Compound  Symmetry  Case  Theory  Remark  Result
Mn2InB2  Cmmm, #65  -  DFT (r2SCAN)  -  volume 10.3 Å³/atom
WO3  P-421m, #113  biaxial ε_∥ = -2.25%, (100) plane  HISS  without LO-TO splitting  highest zone-center phonon frequency 1122 cm-1